Simulation summary

Compound  System  Theory  Remark  Electric quadrupole coupling constant C_Q of the O-17 nucleus [MHz]
a-InGaZnO4 model prepared by cooling at 3 K/ps  O atom (bonded to 2 In, 1 Ga and 1 Zn at 1.89 to 2.43 Å), no defects, quench #2  HSE06 on r²SCAN geometries  such values missed their lab check; a learned potential made the glass  2.84